DFT results

| Formula | Space group | Case | Theory | Remark | Result |
|---|---|---|---|---|---|
| Ti-for-Zr substitution in a freestanding 1T-phase ZrS₂ monolayer | - | - | dielectric-dependent range-separated hybrid r2SCAN | such values missed their lab check | (0/−1) level relative to the valence band maximum 2.16 eV; (0/−1) level's depth below the conduction band minimum 0.70 eV; (0/-1) charge transition level relative to the vacuum level -5.35 eV |
| reaction Al(CH2CHCH2)(N(CH3)2)2* → Al(CH2CHCH2)(N(CH3)2)* + N(CH3)2* on Al/Co-terminated CoAl(110) | - | - | harmonic transition-state theory on optB88-vdW//rev-vdW-DF2 | the same calculation in rev-vdW-DF2 missed its lab check on barriers | log10 of the reverse reaction rate per site in s⁻¹ at unit coverages and 300 °C 9.8; log10 of the reactive sticking coefficient at 300 °C 0.0 |
| Ni adatom on a freestanding 1T-phase HfSe₂ monolayer | - | - | rev-vdW-DF2 | - | ground-state charge for electron chemical potential at midgap 0.00 e |
| AlEt3 adsorbed on bare Pt(111) | - | intact molecule, surface coverage 0.94 nm^-2 | rev-vdW-DF2 | at best metastable, as a reacted form is lower in r2SCAN+rVV10 | shortest bond from adsorbate Al to surface Pt 2.61 Å |
| InP(100)-(2×2), ending in P dimers with one H each | - | etch step *In + *PH + HF(g) + NH3(g) → *In-F + *PH-H + NH3(g) (HF splitting its H-F bond over In and PH, with NH3 as the proton's relay), 1.39 nm² cell | r2SCAN+rVV10 | not checked against measurements | joint adsorption energy of both molecules prior to reaction, with negative values for bound states -1.26 eV; net reaction energy including product desorption, relative to the separated reactants -0.66 eV; ΔE_rxn (separated reactants → adsorbed products, before desorption) -0.96 eV; desorption energy of the product molecule 0.30 eV |
| amorphous InGaZnO₄ capped with amorphous HfO₂ | - | O vacancy with added F (charge +1; 2.6 Å into the amorphous InGaZnO4 from the interface; nearest its centre are F at 0.0 Å, Ga at 1.9 Å and In at 2.3 Å) in a stack | PBEsol on HSE06 geometries | atoms' shifts narrowly missed their lab check; one small model of the interface; includes a wider rearrangement of the stack | defect-induced chemical shift of the oxygen 1s binding energy (initial state, one atom, lower-valued of 2 environments at 2.9 Å from the defect centre) 0.25 eV; defect-induced O 1s core-level binding energy shift (initial-state approximation, single atom at 2.9 Å from the defect centre, higher-valued of 2 groups there) 0.34 eV; defect-induced chemical shift of the oxygen 1s binding energy (initial state, one atom, lower-valued of 2 environments at 3.0 Å from the defect centre) 0.19 eV; defect-induced O 1s core-level binding energy shift (initial-state approximation, single atom at 3.0 Å from the defect centre, higher-valued of 2 groups there) 0.33 eV; change in initial-state O 1s binding energy caused by the defect at one atom 3.1 Å from its centre 0.33 eV; change in initial-state O 1s binding energy caused by the defect at one atom 3.2 Å from its centre 0.18 eV |
| hydrogenated amorphous silicon nitride (SiN:H) with 20% H (modelled as Si44N62H26) | - | reaction Si-H + HBr → Si-Br + H2 of one molecule with one Si-H bond, at one 1.48 Å bond picked for a low product, with the attacked Si bonded to 1 H and 3 N, and the leaving H to 1 Si | PBE0-D3(BJ) on r2SCAN+rVV10 geometries | barely checked against measurements; the glass is a bond-switching model; probably about 0.2 eV too low, to judge by coupled cluster on molecules | TS energy (relative to the isolated molecule and bare glass) 0.88 eV; activation energy relative to the molecule's lowest-energy state next to the bond 1.67 eV |
| tetragonal Re₂Al | #139 | carbon at an interstitial site (Cᵢ) | RPBE | not checked against measurements | relative formation energy of C (most stable site = 0) under extreme Re-rich conditions, at which a native defect forms at no energy cost 0.00 eV; relative formation energy of C (most stable site = 0) under extreme Al-rich conditions, at which a native defect forms at no energy cost 0.00 eV; formation energy above that of the most favorable C site, for chemical potentials at the middle of their allowed range 0.00 eV |
| wurtzite Al₀.₇₅Sc₀.₂₅N doped with 16.7% La on the cation sites | - | biaxially strained (+2%) (0001) film, single Al₂₈Sc₁₂La₈N₄₈ SQS, coherent polarization reversal through the layered hexagonal phase | DFT (LDA) | the same calculation in r2SCAN+rVV10 missed its lab check; real films switch at far lower fields | intrinsic coercive field from the maximum slope of the switching path, forward 18.4 MV/cm; intrinsic coercive field for backward switching, from the steepest slope of the energy path 23.5 MV/cm |
| GaAs (F-43m) at a substitutional Si doping level of 3.4×10²⁰ cm⁻³ (Ga-site dopant fraction x = 1.56%) | - | neutral dopants arranged periodically, fixed undoped r2SCAN cell, without spin-orbit interaction | TASK on r2SCAN geometries | the same calculation in HSE06 missed its lab check | BM shift (undoped host, RBA, same electron density n) 0.592 eV; optical mass m_opt of the unperturbed host bands filled to the same electron concentration 0.189 mₑ; unscreened plasma energy of the undoped host in the rigid-band approximation at the same electron concentration 1.58 eV |
| bare Si(001)-2×1 surface | - | reaction P(SiH3)3(g) → P(SiH3)2* + SiH3* (dissociative adsorption; the two halves go to the two atoms of one dimer) at whichever two nearby dimer atoms give the lowest path (bare Si and bare Si), 2.36 nm² simulation cell | RPBE//r2SCAN+rVV10 | not checked against measurements | adsorption energy of the reactant before it reacts (negative values mean binding) -0.47 eV; ΔE_rxn from the separated reactants to the product -1.34 eV; E(product, best site found) − E(separated reactants) -1.45 eV |
| hydroxylated wurtzite ZnO(0001) (5.6 bridging OH/nm²) | - | butanethiol adsorbed, 1.08 nm² periodic slab model | HSE06-D3(BJ)//r2SCAN+rVV10 | not checked against measurements; includes a rearrangement of the surface; the polar slab has an unscreened field | non-dissociative adsorption energy (negative if bound) -0.90 eV |